Computed values

Q: What does MACE-MPA-0 (machine-learned potential) give for Cd2Y (space group Fd-3m, cubic)?
A: The softest optical mode frequency at q = 0 (negative if unstable) is 37.67 cm⁻¹.

Q: What does DFT (PBEsol) give for Ga4AlN3Sb2 (space group R3m, rhombohedral)?
A: The softest optical mode frequency at q = 0 (negative if unstable) is -25.40 cm⁻¹.

Q: What does hybrid DFT (HSE06) give for MoCo (space group P4/mmm, tetragonal) ((001) in-plane biaxial strain of +1%)?
A: The softest optical mode frequency at q = 0 (negative if unstable) is 171.0 cm⁻¹.

Q: What does DFT (PBEsol) give for ZrZnAg (space group P4/nmm, tetragonal)?
A: The softest optical mode frequency at q = 0 (negative if unstable) is 75.65 cm⁻¹, the ρab (phonon-limited, 300 K) is 29.66 micro-ohm cm, the phonon resistivity ρph parallel to c at T = 300 K is 35.94 micro-ohm cm, the EPC constant λ is 0.605 and the electron mean free path at 300 K is 4.163 nm.

Task: estimate the HISS result for LiCu3TiS4 (space group P-43m, cubic).
Answer: softest optical mode frequency at q = 0 (negative if unstable) 80.80 cm⁻¹

Q: What does r2SCAN+D3(BJ) give for SnBrI3 (space group P21, monoclinic) (pressure: 1 GPa) (remark: doubtful)?
A: The softest optical mode frequency at q = 0 (negative if unstable) is 11.80 cm⁻¹.

Q: What does DFT (PBEsol) give for Ba4SrO5 (space group I4/m, tetragonal) (+1.12% shear deformation between [110] and [001])?
A: The softest optical mode frequency at q = 0 (negative if unstable) is 52.71 cm⁻¹, the mean clamped-ion dielectric constant is 4.226 and the zero-frequency electronic refractive index (directional average) is 2.056.

Q: What does DFT (r2SCAN) give for AgCuC2 (space group C2/m)?
A: The softest optical mode frequency at q = 0 (negative if unstable) is 111.2 cm⁻¹.

Task: estimate the DFT (r2SCAN) result for BeZn5S4Te2 (space group P3m1, trigonal).
Answer: softest optical mode frequency at q = 0 (negative if unstable) 36.18 cm⁻¹, orientation-averaged phonon thermal conductivity at 300 K 14.68 W/mK, κL (⊥ c, 300 K) 17.27 W/mK and average κL at 300 K (isotopically pure) 15.46 W/mK

Task: estimate the HSE06+D3 result for Se5S3 (space group P1, triclinic).
Answer: softest optical mode frequency at q = 0 (negative if unstable) 24.20 cm⁻¹

Task: estimate the DFT (r2SCAN) result for Nb4Co3Ir (space group I4/mmm, tetragonal) (-1.5% [110] uniaxial strain).
Answer: softest optical mode frequency at q = 0 (negative if unstable) 51.95 cm⁻¹

Task: estimate the DFT (PBEsol) result for TiAgB (space group Cmcm, orthorhombic) ((100) in-plane biaxial strain of +1.2%).
Answer: softest optical mode frequency at q = 0 (negative if unstable) 146.2 cm⁻¹

Q: What does DFT (PBEsol) give for Ca6MgCd3In2 (space group I4mm)?
A: The softest optical mode frequency at q = 0 (negative if unstable) is 35.15 cm⁻¹.

Task: estimate the DFT (PBEsol) result for K4SeSO6 (space group P3m1, trigonal) (-3% biaxial (0001) strain at constant perpendicular cell length).
Answer: softest optical mode frequency at q = 0 (negative if unstable) -77.87 cm⁻¹, mean clamped-ion dielectric constant 2.673, zero-frequency electronic refractive index (directional average) 1.635 and signed birefringence (nε − nω) -0.045

Task: estimate the DFT (r2SCAN) result for Ge3Si3C2 (space group Pmm2, orthorhombic).
Answer: softest optical mode frequency at q = 0 (negative if unstable) 96.59 cm⁻¹

Q: What does DFT (r2SCAN) give for LaRu2SiAs (space group I4mm, tetragonal) (pressure: 6 GPa)?
A: The softest optical mode frequency at q = 0 (negative if unstable) is 128.0 cm⁻¹.

Task: estimate the SG4 result for Sr3CaSe8 (space group P2, monoclinic).
Answer: softest optical mode frequency at q = 0 (negative if unstable) 49.13 cm⁻¹

Q: What does GFN1-xTB (tight binding) give for wurtzite InP (space group P63mc, hexagonal) (+1.5% shear deformation between [11-20] and [0001])?
A: The softest optical mode frequency at q = 0 (negative if unstable) is 46.02 cm⁻¹.

Q: What does hybrid DFT (HSE06) give for Co3InAl2 (space group P4/mmm, tetragonal)?
A: The softest optical mode frequency at q = 0 (negative if unstable) is 119.8 cm⁻¹.

Q: What does DFT (PBEsol) give for GaAlS2Se (space group Cm, monoclinic) (+1% biaxial (100) strain at constant perpendicular cell length)?
A: The softest optical mode frequency at q = 0 (negative if unstable) is 83.67 cm⁻¹, the mean clamped-ion dielectric constant is 6.032 and the zero-frequency electronic refractive index (directional average) is 2.456.

Task: estimate the PET-MAD-S 1.6 (machine-learned potential) result for Sn3Ge5 (space group P-4m2) (+0.75% biaxial strain in the (110) plane).
Answer: softest optical mode frequency at q = 0 (negative if unstable) 49.38 cm⁻¹

Q: What does PET-OMat-S (machine-learned potential) give for NiSnO3 (space group R-3, rhombohedral) (-2.25% [11-20] uniaxial strain)?
A: The softest optical mode frequency at q = 0 (negative if unstable) is 138.2 cm⁻¹.

Q: What does PET-MAD-S 1.6 (machine-learned potential) give for NaHfS2 (space group R-3m)?
A: The softest optical mode frequency at q = 0 (negative if unstable) is 138.4 cm⁻¹.

Q: What does r2SCAN+D3(BJ) give for Cu2CdCl4 (space group P-42m, tetragonal)?
A: The softest optical mode frequency at q = 0 (negative if unstable) is 34.51 cm⁻¹.